First-principles data

With rVV10, we obtain for triclinic C4H5Br3O3 (#2) (at 6 GPa) a calculated electronic band gap of 2.69 eV.